Relaxed structures from a DFT study of the reaction O-H* + ZnEt2 → O-ZnEt* + C2H6 (first ligand exchange) on hydroxylated bixbyite Y2O3(111), with 3.1 bridging OH per nm²

They can include metastable forms and reference structures, such as a clean host or a free molecule. Learned potentials proposed many of the starting structures, and made any amorphous part.

A slab (C2H16O78Y48Zn), relaxed in r2SCAN+rVV10 with the first 49 atoms held:
145
Lattice="14.9658 0 0 -7.4829 12.9608 0 0 0 27.5" pbc="T T F"
H -1.825 3.313 6.002
H 5.525 9.718 6.001
H -3.696 12.884 6
H 0.259 6.599 6.153
H -1.896 9.438 6.152
H 1.63 9.884 6.155
O -1.912 3.443 6.949
O 5.454 9.577 6.948
O -3.539 12.894 6.947
O 0.044 6.606 7.089
O -1.782 9.615 7.089
O 1.737 9.692 7.09
O 3.625 6.319 7.573
O -3.821 6.657 7.573
O 0.195 12.936 7.573
O 10.947 0.073 7.771
O 9.253 3.141 7.771
O 2.074 3.438 7.77
O 5.58 3.372 7.772
O 7.615 6.438 7.772
O 9.425 9.44 7.77
Y -1.958 5.545 8.085
Y 3.656 8.487 8.086
Y -1.699 11.879 8.085
Y 3.739 2.058 8.239
Y 7.326 2.067 8.162
Y 11.31 2.204 8.24
Y 9.509 5.306 8.162
Y 5.612 5.577 8.162
Y 7.398 8.688 8.24
Y 1.765 5.472 8.426
Y -0.001 8.637 8.361
Y -3.624 8.691 8.426
Y 1.857 11.748 8.427
Y 0.221 2.395 8.503
Y -5.519 11.567 8.505
Y 5.295 11.95 8.504
O 1.839 0.818 8.775
O 13.335 1.179 8.775
O 7.274 10.954 8.776
O 5.481 0.798 9.087
O 11.531 4.343 9.086
O -0.263 4.528 9.118
O 5.435 7.81 9.087
O 3.69 10.464 9.118
O -3.429 10.92 9.118
O -1.657 7.545 9.301
O 1.773 7.75 9.302
O -0.12 10.617 9.302
O 7.581 2.32 10.318
O 5.712 5.238 10.314
O 9.168 5.404 10.32
O 11.026 1.931 10.481
O 3.643 2.442 10.482
O 7.784 8.567 10.472
O 2.044 5.155 10.645
O 1.984 12.156 10.638
O 0.228 2.144 10.736
O -4.044 8.605 10.654
O -5.723 11.684 10.723
O 5.503 12.085 10.729
Y 2.101 0.941 11.123
Y 13.093 1.339 11.12
Y 7.261 10.662 11.085
Y 5.625 1.345 11.192
Y 10.994 4.19 11.193
Y 5.832 7.411 11.181
Y 0.004 4.315 11.326
Y -3.73 10.797 11.317
Y 3.72 10.81 11.302
Y 7.488 4.319 11.386
Y 9.142 1.213 11.514
Y 3.972 4.438 11.491
Y 1.871 7.292 11.537
Y 9.332 7.298 11.507
Y -2.107 7.683 11.54
Y 0.225 10.937 11.536
O -0.231 6.479 11.914
O 1.969 9.519 11.906
O 5.478 9.465 11.934
O -1.745 9.899 11.907
O 4.036 0.022 12.009
O 12.927 3.47 12.015
O 7.199 0.066 12.201
O 11.293 6.201 12.21
O 3.938 6.699 12.185
O 5.788 3.232 12.403
O 9.286 3.389 12.412
O 7.372 6.346 12.442
O 7.675 10.939 13.291
O 13.181 0.856 13.361
O 1.651 1.085 13.36
O 0.271 4.112 13.533
O -4.018 10.664 13.524
O 3.764 11.13 13.508
O 9.577 0.804 13.615
O 3.44 4.283 13.591
O 9.406 7.845 13.63
O 0.2 10.641 13.848
O 1.63 7.462 13.859
O -1.845 7.796 13.856
Y 2.179 9.656 14.149
Y 5.592 9.892 14.111
Y -1.759 3.133 14.226
Y -0.212 6.226 14.151
Y -1.955 10.015 14.151
Y -3.856 12.913 14.22
Y 7.452 12.899 14.315
Y 3.642 6.425 14.422
Y -3.742 6.576 14.435
Y 0.105 12.896 14.433
Y 11.371 0.093 14.633
Y 9.373 3.036 14.562
Y 1.949 3.06 14.569
Y 5.462 3.339 14.553
Y 7.634 6.619 14.6
Y 9.232 9.766 14.552
O 4.036 8.562 14.825
O 7.364 2.188 14.92
O -2.089 5.185 14.865
O 9.339 5.28 14.937
O 5.718 5.523 14.941
O -1.934 12.146 14.874
O 3.829 1.973 15.093
O 11.369 2.283 15.126
O 7.27 8.882 15.338
O 5.89 11.68 15.511
O -0.049 2.01 15.556
O -5.685 11.962 15.563
O 1.865 5.209 15.691
O -3.883 8.73 15.688
O 2.044 11.904 15.694
H -0.275 1.989 16.49
H -5.572 12.097 16.509
H 1.782 5.328 16.641
H -3.754 8.749 16.64
H 1.991 11.757 16.643
Zn 6.827 10.476 16.693
H -5.274 10.444 18.031
C 7.553 10.295 18.496
H -5.999 11.967 18.552
H 7.569 9.225 18.723
C -6.014 10.883 18.709
H 6.859 10.747 19.211
H -5.641 10.718 19.726

A slab (C2H16O78Y48Zn), relaxed in r2SCAN+rVV10 with the first 49 atoms held:
145
Lattice="14.9658 0 0 -7.4829 12.9608 0 0 0 27.5" pbc="T T F"
H -1.825 3.313 6.002
H 5.525 9.718 6.001
H -3.696 12.884 6
H 0.259 6.599 6.153
H -1.896 9.438 6.152
H 1.63 9.884 6.155
O -1.912 3.443 6.949
O 5.454 9.578 6.948
O -3.539 12.894 6.947
O 0.044 6.606 7.089
O -1.782 9.615 7.089
O 1.737 9.692 7.09
O 3.625 6.319 7.573
O -3.821 6.657 7.573
O 0.195 12.936 7.573
O 10.947 0.073 7.771
O 9.253 3.142 7.771
O 2.074 3.438 7.77
O 5.58 3.372 7.772
O 7.615 6.438 7.772
O 9.425 9.44 7.77
Y -1.958 5.546 8.085
Y 3.656 8.487 8.086
Y -1.699 11.879 8.085
Y 3.739 2.058 8.239
Y 7.326 2.067 8.162
Y 11.31 2.204 8.24
Y 9.509 5.306 8.162
Y 5.612 5.577 8.162
Y 7.398 8.688 8.24
Y 1.765 5.472 8.426
Y -0.001 8.637 8.362
Y -3.624 8.691 8.426
Y 1.857 11.748 8.427
Y 0.221 2.395 8.503
Y -5.519 11.567 8.505
Y 5.295 11.95 8.504
O 1.839 0.818 8.775
O 13.334 1.179 8.775
O 7.274 10.954 8.776
O 5.481 0.798 9.087
O 11.531 4.343 9.086
O -0.264 4.528 9.118
O 5.435 7.81 9.087
O 3.69 10.464 9.118
O -3.429 10.92 9.118
O -1.657 7.545 9.301
O 1.773 7.75 9.302
O -0.12 10.617 9.302
O 7.581 2.319 10.318
O 5.713 5.238 10.313
O 9.168 5.405 10.32
O 11.025 1.931 10.481
O 3.644 2.443 10.481
O 7.784 8.567 10.472
O 2.045 5.154 10.643
O 1.984 12.155 10.638
O 0.228 2.144 10.735
O -4.045 8.605 10.654
O -5.724 11.684 10.723
O 5.503 12.085 10.729
Y 2.102 0.942 11.122
Y 13.092 1.34 11.118
Y 7.261 10.661 11.087
Y 5.625 1.345 11.192
Y 10.994 4.189 11.192
Y 5.833 7.411 11.181
Y 0.006 4.315 11.325
Y -3.731 10.797 11.318
Y 3.719 10.81 11.303
Y 7.488 4.319 11.386
Y 9.142 1.212 11.514
Y 3.973 4.438 11.491
Y 1.872 7.292 11.536
Y 9.332 7.298 11.508
Y -2.106 7.683 11.539
Y 0.223 10.936 11.537
O -0.228 6.478 11.91
O 1.968 9.518 11.906
O 5.479 9.465 11.936
O -1.748 9.9 11.909
O 4.036 0.023 12.008
O 12.927 3.47 12.014
O 7.199 0.065 12.202
O 11.293 6.201 12.209
O 3.939 6.698 12.184
O 5.789 3.231 12.403
O 9.287 3.388 12.413
O 7.373 6.346 12.442
O 7.678 10.939 13.294
O 13.18 0.856 13.358
O 1.651 1.086 13.359
O 0.272 4.111 13.532
O -4.024 10.669 13.525
O 3.763 11.128 13.508
O 9.575 0.803 13.615
O 3.44 4.282 13.591
O 9.406 7.846 13.634
O -1.84 7.792 13.846
O 0.197 10.638 13.85
O 1.632 7.461 13.859
Y -0.21 6.226 14.149
Y 5.592 9.889 14.114
Y -1.758 3.133 14.224
Y 2.177 9.656 14.15
Y -1.963 10.01 14.157
Y -3.855 12.914 14.219
Y 7.451 12.902 14.306
Y 3.642 6.424 14.422
Y -3.737 6.577 14.432
Y 0.104 12.894 14.433
Y 11.37 0.093 14.631
Y 9.373 3.036 14.563
Y 1.949 3.06 14.569
Y 5.463 3.338 14.554
Y 7.635 6.619 14.6
Y 9.236 9.764 14.562
O 4.035 8.561 14.827
O 7.363 2.187 14.921
O -2.086 5.184 14.865
O 9.341 5.281 14.937
O 5.719 5.522 14.941
O -1.936 12.145 14.874
O 3.829 1.973 15.094
O 11.369 2.283 15.123
O 7.271 8.884 15.339
O 5.882 11.688 15.506
O -0.048 2.008 15.554
O -5.689 11.967 15.573
O 1.869 5.208 15.692
O -3.838 8.738 15.659
O 2.043 11.901 15.694
H -0.277 1.984 16.488
H -5.607 12.14 16.515
H 1.783 5.328 16.642
H -3.761 8.76 16.617
H 1.993 11.755 16.642
Zn 6.84 10.514 16.683
H -5.193 10.144 17.808
H 8.916 8.609 17.9
C 9.021 9.587 18.379
C 7.683 10.329 18.431
H 7.812 11.31 18.901
H 6.987 9.783 19.075
H 9.449 9.418 19.373

A slab (C2H16O78Y48Zn), relaxed in r2SCAN+rVV10 with the first 49 atoms held:
145
Lattice="14.9658 0 0 -7.4829 12.9608 0 0 0 27.5" pbc="T T F"
H -1.825 3.313 6.002
H 5.525 9.718 6.001
H -3.696 12.884 6
H 0.259 6.599 6.153
H -1.896 9.438 6.152
H 1.63 9.884 6.155
O -1.912 3.443 6.949
O 5.454 9.577 6.948
O -3.539 12.894 6.947
O 0.044 6.606 7.089
O -1.782 9.615 7.089
O 1.737 9.692 7.09
O 3.625 6.319 7.573
O -3.821 6.657 7.573
O 0.195 12.936 7.573
O 10.947 0.073 7.771
O 9.253 3.141 7.771
O 2.074 3.438 7.77
O 5.58 3.372 7.772
O 7.615 6.438 7.772
O 9.425 9.44 7.77
Y -1.958 5.545 8.085
Y 3.656 8.487 8.086
Y -1.699 11.879 8.085
Y 3.739 2.058 8.239
Y 7.326 2.067 8.162
Y 11.31 2.204 8.24
Y 9.509 5.306 8.162
Y 5.612 5.577 8.162
Y 7.398 8.688 8.24
Y 1.765 5.472 8.426
Y -0.001 8.637 8.361
Y -3.624 8.691 8.426
Y 1.857 11.748 8.427
Y 0.221 2.395 8.503
Y -5.519 11.567 8.505
Y 5.295 11.95 8.504
O 1.839 0.818 8.775
O 13.335 1.179 8.775
O 7.274 10.954 8.776
O 5.481 0.798 9.087
O 11.531 4.343 9.086
O -0.263 4.528 9.118
O 5.435 7.81 9.087
O 3.69 10.464 9.118
O -3.429 10.92 9.118
O -1.657 7.545 9.301
O 1.773 7.75 9.302
O -0.12 10.617 9.302
O 7.581 2.319 10.318
O 5.713 5.238 10.314
O 9.168 5.404 10.32
O 11.025 1.93 10.481
O 3.644 2.442 10.482
O 7.784 8.567 10.472
O 2.044 5.155 10.645
O 1.984 12.156 10.638
O 0.228 2.144 10.735
O -4.044 8.605 10.653
O -5.724 11.684 10.723
O 5.503 12.085 10.729
Y 2.102 0.942 11.122
Y 13.092 1.34 11.119
Y 7.26 10.662 11.085
Y 5.624 1.345 11.192
Y 10.994 4.189 11.193
Y 5.833 7.411 11.181
Y 0.005 4.315 11.325
Y -3.731 10.797 11.317
Y 3.719 10.81 11.303
Y 7.487 4.319 11.386
Y 9.141 1.214 11.514
Y 3.972 4.439 11.492
Y 1.871 7.292 11.537
Y 9.333 7.297 11.507
Y -2.107 7.682 11.54
Y 0.224 10.936 11.537
O -0.229 6.479 11.912
O 1.968 9.519 11.906
O 5.477 9.465 11.934
O -1.747 9.9 11.908
O 4.036 0.023 12.009
O 12.927 3.469 12.014
O 7.198 0.066 12.202
O 11.295 6.2 12.209
O 3.939 6.699 12.186
O 5.788 3.232 12.403
O 9.286 3.387 12.412
O 7.374 6.347 12.441
O 7.676 10.943 13.291
O 13.18 0.855 13.36
O 1.651 1.085 13.36
O 0.271 4.111 13.533
O -4.023 10.667 13.524
O 3.764 11.131 13.508
O 9.575 0.803 13.616
O 3.439 4.283 13.592
O 9.413 7.844 13.63
O 0.197 10.64 13.849
O 1.631 7.462 13.859
O -1.843 7.795 13.853
Y 5.592 9.887 14.112
Y -1.759 3.133 14.225
Y -0.21 6.226 14.151
Y 2.177 9.657 14.15
Y -1.96 10.013 14.152
Y -3.856 12.913 14.219
Y 7.452 12.902 14.308
Y 3.643 6.426 14.422
Y -3.74 6.575 14.435
Y 0.103 12.896 14.433
Y 11.367 0.094 14.631
Y 9.373 3.038 14.563
Y 1.948 3.061 14.57
Y 5.462 3.339 14.554
Y 7.635 6.62 14.6
Y 9.23 9.763 14.554
O 4.032 8.563 14.828
O 7.363 2.188 14.922
O -2.086 5.184 14.865
O 9.344 5.28 14.936
O 5.718 5.522 14.942
O -1.936 12.146 14.875
O 3.828 1.973 15.093
O 11.368 2.283 15.125
O 7.265 8.869 15.311
O 5.892 11.682 15.515
O -0.049 2.009 15.555
O -5.687 11.961 15.571
O 1.864 5.209 15.692
O -3.867 8.737 15.679
O 2.043 11.901 15.694
H -0.278 1.984 16.489
H -5.597 12.119 16.516
H 1.779 5.327 16.641
H -3.737 8.76 16.631
H 1.993 11.755 16.643
Zn 6.836 10.507 16.687
H 9.093 8.655 17.757
H 7.579 8.006 18.339
C 7.672 10.183 18.414
C 8.313 8.796 18.511
H 8.418 10.959 18.621
H 6.915 10.301 19.196
H 8.769 8.615 19.49
